| Formula | Symmetry | System | Theory | Remark | Mean electron effective mass [electron masses] | lab value |
|---|---|---|---|---|---|---|
| C₄H₈N₂O₂Se | P1̄ | at 4.5 GPa | r2SCAN+D3(BJ)-ATM | - | 3.51 | - |
| half-Heusler YNiSb | - | +0.8% biaxial strain in the (001) plane | DFT (PBEsol) | doubtful: the gap is so narrow that the bands may be inverted | 0.79 | - |
| C₇H₈O₂Te | P1̄ | at 4 GPa | HSE06+D3(BJ) | - | 1.42 | - |
| Al₇P₄Sb₃ | R3 | -3% biaxial strain in the (11-20) plane | hybrid DFT (HSE06) | - | 0.31 | - |
| Cs₃Tl₂GaO₆ | C2/m | +1.5% biaxial strain in the (010) plane, other dimensions held | HLE16 | - | 0.43 | - |
| LaAlTiO5 | C2/c | +3% biaxial strain in the (001) plane, other dimensions held | DFT (r2SCAN) | - | 3.81 | - |
| SrTiF₆ | R3̄m | - | DFT (r2SCAN) | - | 4.98 | - |
| rhombohedral BiAlO₃ | R3c | - | DFT (PBEsol) | doubtful | 0.40 | - |
| SnGe₂Br₆ | C2/m | - | r2SCAN+rVV10 | - | 0.40 | - |
| Cs₃MnO₄ | I4̄2m | on the lattice of Cs3ReO4 | PBEsol+U | - | 2.03 | - |
| Sr₃Sc₂O₆ | I4/mmm | +6.75% shear strain between [100] and [001] | DFT (r2SCAN) | - | 1.32 | - |
| Ba₄Ga₆O₁₂S | I4̄3m | - | DFT-LDA | - | 0.39 | - |
| C20H8S2 | P21/c | at 4.5 GPa | DFT-LDA | - | 2.59 | - |
| NaMg₃CdP₃ | Pmm2 | - | DFT (PBEsol) | - | 0.40 | - |
| MgZn₂SeTe₂ | P3m1 | - | PBEsol+D3(BJ) | - | 0.10 | - |
| HfSnPt2S8 | P2/m | - | DFT-LDA | - | 0.44 | - |
| rhombohedral BiFeO3 | R3c | +1.8% shear strain between [0001] and [11-20] | DFT (r2SCAN) | - | 3.75 | - |
| Sr₅Bi₂OS | P4/mmm | - | DFT (PBEsol) | - | 0.18 | - |
| SiO₂ | P2₁2₁2₁ | -1% biaxial strain in the (010) plane | DFT (r2SCAN) | - | 0.53 | SiO2 (amorphous): electron mass 0.5 m_e (film, tunnelling effective mass, thermally grown thin oxide, Fowler-Nordheim tunnelling) |
| SnGeSi₂O₈ | Pm | - | DFT (PBEsol) | - | 0.33 | - |
| ScNbO₄ | P4̄m2 | - | DFT (r2SCAN) | doubtful | 0.68 | - |
| wurtzite GaAs | P63mc | +3% biaxial strain in the (11-20) plane, other dimensions held | hybrid DFT (HSE06) | - | 0.04 | unstrained GaAs (F-43m): electron mass 0.065 m_e (Gamma valley) |
| Bi₃O₄Br | P4/mmm | - | hybrid DFT (HSE06) | - | 0.28 | - |
| C₇H₈S | P2₁ | at 4 GPa | r2SCAN+rVV10 | doubtful | 1.11 | - |
| SiN2 | Pa-3 | +2.4% uniaxial strain along [001], other dimensions held | GFN1-xTB (tight binding) | - | 2.03 | - |
| C2H8ClN5O | P-1 | - | r2SCAN+D4 | doubtful | 4.78 | - |
| CaY₂ZrO₆ | R3 | +2.25% shear strain between [0001] and [11-20] | DFT (r2SCAN) | - | 0.76 | - |
| CdGaSbSe | R3m | - | DFT (PBEsol) | doubtful: the gap is so narrow that the bands may be inverted | 0.02 | - |
| AgHg₂AlSe₂S₂ | P1 | - | DFT (r2SCAN) | - | 0.10 | - |
| CSe2 | P42/mnm | - | HSE06+D3 | - | 1.22 | - |
| CsTaAs2O8 | C2/m | - | DFT (r2SCAN) | - | 1.02 | - |
| PbSrSbBr | R3m | - | SCAN | - | 0.23 | - |